Simulation summary

Formula, Symmetry, System, Theory, Result
Zr4C3P, P63/mmc, "neutral H interstitial, 48-atom cell", DFT-HSE06, density of states within about 0.4 eV of the Fermi level 0.160 states/eV per atom
L12 Ni3Sn, Pm-3m, -, HISS, density of states within about 0.4 eV of the Fermi level 0.430 states/eV per atom
AgSCO3F3, R-3, "ultrathin sheet, 2 layers", TASK, ionization energy 6.9 eV
IrCoPbO6, P312, "neutral O_{i}, 27-atom cell", DFT-r2SCAN, largest shift of a host atom 0.802 Å
SrZnSbF, P4/nmm, "neutral O_{i}, 32-atom cell, from the pure elements", DFT-PBEsol, defect formation energy -2.0 eV
SrTiN2, -, "thin film exposing the (100) face, about 10 Å thick", DFT-r2SCAN, electron affinity 1.9 eV
Mg3GaAlN4, Cc, "neutral Mg vacancy (site 3 of 3), 36-atom cell, from the pure elements", DFT-PBEsol, defect formation energy 3.9 eV
Re3CdGe2, P6/mmm, -, optB86b-vdW, density of states within about 0.4 eV of the Fermi level 0.649 states/eV per atom